DFT results

The band of the antisymmetric C-H stretch of CH3 bonded to N (the 3rd highest in wavenumber of 3 such; one mode per cell) at the reacting site after the step SiMe3(NMe2) → SiMe3* + NMe2* on clean (0001) surface of the β polymorph of Si3N4 (1.5 nm² surface cell) was studied in PBEsol (remark: the product may have lower forms), where its mean length of the stretching bonds equals 1.108 Å.